## rhombohedral Ti2NbSe6 (space group R-3)
r2SCAN+D3(BJ) results
energy of formation: -1.2 eV per atom

## cubic AgRhPdZn (space group F-43m)
HSE results
remark: without LO-TO splitting
top optical phonon: 197 cm⁻¹

## Al2PSbO8 (space group Cmmm)
LDA results
mean electron mass: 0.36 electron masses

## AsTe2 (space group C2/m)
PET-OMAD-S+D3(BJ) (machine-learned potential) results
volume: 27 Å³ per atom

## trigonal ZnS (space group P3m1), under biaxial strain of +2% in the (10-10) plane, other dimensions fixed
HSE results
mean distance to the nearest neighbour: 2.372 Å
shortest distance from Zn to its first shell of neighbours: 2.371 Å
longest distance from Zn to its first shell of neighbours: 2.391 Å

## tetragonal ScBiSe (space group P4/nmm)
rev-vdW-DF2 results
density of states within about 0.4 eV of the Fermi level: 0.514 states/eV per atom

## BaAgBr3 (space group C2/m)
PET-OMat-S (machine-learned potential) results
shear modulus (Hill average): 7.61 GPa
Young's modulus (Hill average): 20.25 GPa
highest zone-centre vibration of the computed cell: 147.6 cm⁻¹
Poisson's ratio (Hill average): 0.330
longitudinal speed of sound in a polycrystal: 2.571 km/s
transverse speed of sound in a polycrystal: 1.295 km/s

## hexagonal LiVTe2 (space group P63/mmc)
PET-OMat-S (machine-learned potential) results
bulk modulus: 41 GPa